Simulation summary

Q: What does r2SCAN+rVV10 give for Ba$_{2}$GeAs$_{2}$ in P2$_{1}$/c?
A: The bulk modulus B is 39 GPa.

Task: estimate the r²SCAN result for Ti$_{3}$Mo$_{2}$Ge$_{3}$ in P6$_{3}$/mcm.
Answer: bulk modulus B 168 GPa

Q: What does r²SCAN give for Cu5Au6 in Immm?
A: The bulk modulus B is 141 GPa.

Q: What does r²SCAN give for Ag$_{7}$ZnCr$_{8}$Hf$_{8}$S$_{32}$ in Fmm2?
A: The bulk modulus B is 77 GPa.

Task: estimate the r²SCAN result for ZrSi$_{29}$N$_{40}$ in Pm.
Answer: bulk modulus B 246 GPa

Q: What does r²SCAN give for Hf$_{3}$Cu$_{4}$ in I4/mmm?
A: The bulk modulus B is 140 GPa.

Q: What does r²SCAN give for ZrIr2Si2 in P4/nmm?
A: The bulk modulus B is 223 GPa.

Task: estimate the r²SCAN result for BaSr$_{2}$PbF$_{8}$ in I4/mmm.
Answer: bulk modulus B 71 GPa